Calculated properties

* C1 N1 Ti2 [I4<sub>1</sub>/amd], O trapped at a vacancy of N, O coordination: 6 Ti, incl. E<sub>f</sub>(V_N) vs. elemental N, O source: H<sub>2</sub>O, H<sub>2</sub> released: r²SCAN+rVV10 on rescaled r²SCAN geometries (remark: not checked against measurements) solution energy (without zero-point energy) 0.55 eV, solution energy (with zero-point energy from r2SCAN) 0.32 eV
* non-crystalline In–Ga–Zn oxide with [In]:[Ga]:[Zn] = 3:1:1, In atom (bonded to 6 O; 3.62 Å from the defect) at an O vacancy holding one H (charge -1; as H on metal; the missing O was bonded to 4 In; nearest metals In at 2.1 Å, In at 2.1 Å, In at 2.5 Å, In at 2.6 Å and In at 2.8 Å): LAK on r²SCAN geometries (remark: such values missed their lab check, which had only other elements; a learned potential made the glass; it may ionize in a larger cell; metals trap two of the electrons, and in HSE06 such forms are almost never as stable as charge +1) quadrupole coupling C_Q of ¹¹⁵In -142 MHz
* the reaction Ni(tmeda)Cl* → Ni(tmeda)* + Cl* on Al-terminated NiAl(100), tmeda: tetramethylethylenediamine: rev-vdW-DF2 (remark: this method missed its lab check) activation barrier from the adsorbed reactant 0.17 eV
* gaseous Ti(OMe)2, name: dimethoxotitanium: binary-encounter-Bethe (BEB) theory on G0W0 levels//ωB97X-D3(BJ) (remark: not checked against measurements) total electron-impact ionization cross section at 8 eV 0.203 Å², total electron-impact ionization cross section at 10 eV 0.563 Å², total electron-impact ionization cross section at 12 eV 1.40 Å², total electron-impact ionization cross section at 15 eV 2.81 Å², total electron-impact ionization cross section at 20 eV 5.80 Å², total electron-impact ionization cross section at 30 eV 9.95 Å²
* MgO bulk [Fm-3m], etch reaction MgO(s) + 2 HCl(g) + 2 THF(g) → MgCl2(THF)2(g) + H2O(g): RPBE//r²SCAN+rVV10 (remark: only r2SCAN+rVV10 has a lab check's verdict) overall reaction energy per atom removed -0.99 eV
* interstitial H near the interface of SiO2 on 4H-SiC(11-20), 1.8 Å into the amorphous SiO2 from interface 1, bonded to 1 O at charge +1, bonded to 1 O at charge -1, Fermi level at the VBM of 4H-SiC, against H2 molecules: HISS (remark: one site in one model; the H stays a proton, with its electrons on the stack's own atoms; not checked against measurements) formation energy (charge 0) -0.67 eV, formation energy (charge -1) 1.25 eV
* clean Co(0001), band of the C-H stretch of CH bonded to two C and Co (2 modes per cell) at the reacting site after the step aniline → NHPh* + H* (aniline dissociates at a bond to H), computational cell 0.8 nm² in area: r²SCAN+rVV10 (remark: such values missed their lab check in r2SCAN+rVV10; the product may have lower forms) harmonic wavenumber of the band's lowest mode 3154 cm-1, harmonic wavenumber of the band's highest mode 3164 cm-1
* surface step Mo(acac)3* → Mo(CH<sub>3</sub>C(O)CC(CH<sub>3</sub>)O)(acac)2* + H* on a slab of Mo(110) carrying 9.1 preadsorbed O atoms per nm², 1.75 nm² cell, acac: acetylacetonate: RPBE//rev-vdW-DF2 (remark: the barrier may be too high, as the path starts above the reactants' lowest state; the reactant is unbound in this method, so this means little) activation barrier from the adsorbed reactant 0.89 eV
* amorphous HfO<sub>2</sub>/amorphous InGaZnO<sub>4</sub> heterostructure, O atom (bonded to 3 Hf at 2.03 to 2.24 Å; 2.5 Å from the defect's centre; 3.3 Å into the amorphous HfO2 from the interface) at an O vacancy (charge 0; 1.9 Å into the amorphous HfO2 from the interface) in a stack: HSE06 ΔSCF (remark: atoms' shifts narrowly missed their lab check; one small model of the interface; includes a wider rearrangement of the stack; atoms move off their sites; the carrier is trapped on other atoms nearby) core-level O 1s binding-energy shift (relative to the same atom without the defect) 0.37 eV
* amorphous In-Ga-Zn oxide (In:Ga:Zn = 2:2:1), In atom (bonded to 5 O; 3.20 Å from the defect) at interstitial H (charge +1; as a hydroxyl; nearest metals In at 2.7 Å, Zn at 2.9 Å, In at 3.0 Å, Zn at 3.0 Å and In at 3.0 Å): HSE06 on r²SCAN geometries (remark: such values missed their lab check, which had only other elements; a learned potential made the glass; includes a lasting rearrangement of the glass) quadrupole coupling C_Q of ¹¹⁵In 188 MHz
* amorphous indium-gallium oxide (1:5 In:Ga), O atom (bonded to 3 Ga; 2.58 Å from the defect) at interstitial H (charge -1; as H on metal; nearest metals In at 1.8 Å, Ga at 2.5 Å, Ga at 2.7 Å, Ga at 2.9 Å and Ga at 3.0 Å): HSE06 on r²SCAN geometries (remark: such values missed their lab check; a learned potential made the glass; usually not the lowest form at this charge) quadrupole coupling C_Q of ¹⁷O 6.59 MHz
* clean Ir(111), ordered monolayer of the phosphonic acid C8H19O3P (R-PO(OH)2 → RPO3* + H2, R = octyl), 5.24 × 10¹⁴ molecules/cm², 1 per cell: rev-vdW-DF2 (remark: this kind of calculation missed its lab check) monolayer thickness (from the uncoated surface's top atom to the molecules', not counting H) 12.2 Å
* the reaction SiH4* → SiH3* + H* on Si-terminated tetragonal WSi2(112) precovered with 4.8 CH3 per nm², 1.24 nm² cell: harmonic transition-state theory on r²SCAN+rVV10//rev-vdW-DF2 (remark: the same calculation in rev-vdW-DF2 missed its lab check on clean surfaces' barriers; the saddle is mainly another motion than the bond's breaking) log10 of the forward rate constant in s⁻¹ (200 °C) 2.9, log10 of the forward rate constant in s⁻¹ (300 °C) 4.2, log10 of the forward rate constant in s⁻¹ (400 °C) 5.1, log10 of the backward rate constant in s⁻¹ (300 °C, per site at unit coverages) 2.7, log10 of the reaction probability per collision from the gas (300 °C, if the layer doesn't block it) -8.4
* nickel (Ni) [Fm-3m], free-standing 0.87 nm diameter [110] nanowire, temperature 300 K, axial current flow, 14 atoms in the 1D unit cell: DFT (PBEsol) (remark: not checked against measurements) ballistic conductance 12.7 G₀, ballistic conductance per cross-sectional area 1.66 ×10¹⁵ S/m², ratio to the bulk's ballistic conductance per area 0.871, ratio to the bulk's conductivity (at the same constant relaxation time) 0.866, share of the ballistic conductance in the majority spin channel 33 %
* amorphous In-Ga oxide (In:Ga = 1:1), Ga atom (bonded to 4 O at 1.83 to 1.92 Å) (the lower in coupling of 2 such), defect-free, quenched sample 7: r2SCAN meta-GGA (remark: such values missed their lab check; a learned potential made the glass) quadrupole coupling C_Q of ⁷¹Ga 16.0 MHz, field-gradient asymmetry η 0.67
* Zr at the Σ13 (431) symmetric tilt grain boundary about [-111] in fcc Cu, 0.98 nm² per solute atom: RPBE (remark: the same calculation in r2SCAN missed its lab check) segregation energy from a substitutional site in bulk Cu (negative if bound) (most stable site) -1.12 eV
* beta-Si3N4 [P63/m], Ge on Si's site next to P on Si's site, charge 0, spin 1/2, about C1 symmetry, nucleus: Si with 4 N at 1.74 Å, 4.52 Å from the atom with the most spin: PBEsol on HSE06 geometries (remark: this charge is never the stable one) net spin on the atom (in its Voronoi cell) 0.005 electrons
* the first transition state in the aqueous cleavage of the Al-O bond of AlCl2(H2O)-OAl(OH)2(H2O) (a cluster model of Al2O3) by H3PO4, 3 further explicit waters, etchant at 1 mol/L, a path on which the metal first binds the new group; at this point: Al-O forms: ωB97M-V/SMD//B3LYP-D4 Al-O Wiberg bond order (bond to the leaving group) 0.47, intrinsic atomic orbital charge on the central Al 1.23 e, intrinsic atomic orbital charge on the leaving O -0.88 e, Al-O Wiberg bond order (forming bond) 0.14
* Si(110) slab with the remaining surface sites capped by H atoms, reaction I* + H* → HI(g) (recombinative desorption) at two bonded surface atoms (Si-I and Ge-H), simulation box cross-sectional area: 1.25 nm2: HSE06-D3(BJ)//r²SCAN+rVV10 (remark: its k-points omit Γ, so the gap may be too wide; the saddle may be that of another motion) theoretical gap of the thin slab with its surface states (at the transition state) 1.48 eV
* R3m-phase InGaZnO<sub>4</sub> doped on the Zn site at Ge/(Ge + Zn) = 11.1 at.% (1.4×10²¹ Ge atoms/cm³), crystal with separate Ga and Zn layers, neutral dopants in a periodic supercell, undoped r2SCAN lattice parameters, C<sub>s</sub> site symmetry, without SOC: HSE06 on r²SCAN geometries (remark: not checked against measurements) Fermi level above the conduction band edge 1.978 eV
* the reaction CH3C(O)CHC(CH2)O* → CH3C(O)CHCCH2* + O* on Si-terminated IrSi(011) (axes b < a < c) precovered with 2.5 OH per nm², 1.57 nm² cell: harmonic transition-state theory on optB88-vdW//rev-vdW-DF2 (remark: the same calculation in rev-vdW-DF2 missed its lab check on clean surfaces' barriers) log10 of the forward rate constant in s⁻¹ (200 °C) 2.9, log10 of the forward rate constant in s⁻¹ (300 °C) 4.9, log10 of the forward rate constant in s⁻¹ (400 °C) 6.3, log10 of the backward rate constant in s⁻¹ (300 °C, per site at unit coverages) 10.3
* beta-gallium oxide, substitutional K on the Ga site (K<sub>Ga</sub>), q = -2 defect on the Ga(oct) site, excl. free-carrier scattering, directional avg.: HSE06 (partly with r²SCAN force constants) + T-matrix and Boltzmann transport (remark: the same calculation in r2SCAN missed its lab check on dopants that give free carriers; the defect's scattering is probably a little low) lattice thermal conductivity at 300 K (1e17 defects/cm³) 16.2 W/(m K), lattice thermal conductivity at 300 K (1e18 defects/cm³) 16.2 W/(m K), lattice thermal conductivity at 300 K (1e19 defects/cm³) 15.8 W/(m K), lattice thermal conductivity at 300 K (1e20 defects/cm³) 13.1 W/(m K), lattice thermal conductivity at 300 K (1e21 defects/cm³) 7.28 W/(m K)
* Pd substituting for one Mo atom at a depth of 2.4 Å in Si-terminated hexagonal MoSi<sub>2</sub>(10-11): rev-vdW-DF2 (remark: this method missed its lab check on pure metals) substitution energy (Pd taken from solid Pd, Mo returned to solid Mo) 0.68 eV, segregation energy (from the like site 4.6 Å deep, negative if this site is favored) -0.66 eV
* polar orthorhombic (Pca21) HfO<sub>2</sub> with La on 6.25% of the cation sites and compensating vacancies on 1.56% of the O sites, Hf<sub>30</sub>La<sub>2</sub>O<sub>63</sub> SQS supercell, one configuration, matched to the polar phase's (111) plane at -1% biaxial strain, own lowest-energy orientation: HSE06 on r²SCAN+rVV10 geometries (remark: not checked against measurements) theoretical band gap (counting any defect levels) 5.05 eV